We ran r2SCAN-D4/SMD//B3LYP-D4 on aqueous-phase In–O bond scission by HF2⁻ in the indium silicate model cluster [In(OH)3-OSi(OH)3]⁻ (3 additional explicit water molecules, 1 M etchant, pathway in which the metal first binds the incoming group) (remark: this method missed its lab check; the change with temperature is unreliable; continuum solvation is poor at so high a charge; the metal has fewer neighbors than in many solids, so may react far more easily than its film; the metal may hold too few waters; ωB97M-V's barriers on metals are below measured ones; forms with a further bridge, which can be much lower, were left out) and found that its lg(k/s⁻¹) per bond from Eyring theory at 80 °C and c(etchant) = 1 mol/L is 9.3.

When water attack facilitated by H3PO4(aq) on the SiN_x model cluster Si(NH2)2F-N(SiH3)2 with rupture of the Si–N bond (3 extra explicit H2O, [etchant] = 1 M, associative pathway) is calculated with PBE0-D3(BJ)/SMD//B3LYP-D4 (remark: this method missed its lab check; the change with temperature is unreliable; ωB97M-V's Si-N barriers are far below those from measured etch rates), the lg(k/s⁻¹) per bond from Eyring theory at 80 °C and c(etchant) = 1 mol/L is 7.6 and the lg(k/s⁻¹) per bond from Eyring theory at 160 °C and c(etchant) = 1 mol/L is 6.7.

We ran ωB97M-V/C-PCM//B3LYP-D4 on Si-O bond breaking (Sn silicate cluster: Si(OH)3-OSn(OH)3, attacking species: H2O, solvent: water) (associative mechanism, in pure water, 3 extra water molecules treated explicitly) (remark: this method missed its lab check; the change with temperature is unreliable; the metal has fewer neighbors than in many solids, so may react far more easily than its film; the metal may hold too few waters; forms with a further bridge, which can be much lower, were left out) and found that its log10 of the Eyring rate constant per bond (s⁻¹) in pure water at 80 °C is 2.8 and its log10 of the Eyring rate constant per bond (s⁻¹) in pure water at 160 °C is 4.5.

We ran PBE0-D3(BJ)/SMD//B3LYP-D4 on the aqueous cleavage of the Zr-O bond of Zr(OH)3-OZr(OH)3 (a cluster model of ZrO2) by NH2OH (by its O) (3 further explicit waters, etchant at 1 mol/L, direct path with no adduct) (remark: this method missed its lab check; the change with temperature is unreliable; the metal has fewer neighbors than in many solids, so may react far more easily than its film; the metal may hold too few waters; ωB97M-V's barriers on metals are below measured ones; forms with a further bridge, which can be much lower, were left out) and found that its lg(k/s⁻¹) per bond from Eyring theory at 80 °C and c(etchant) = 1 mol/L is 6.1.